[r²SCAN] MnFeF4 (space group Cmmm): maximum atom-resolved spin moment = 4.182 μ_B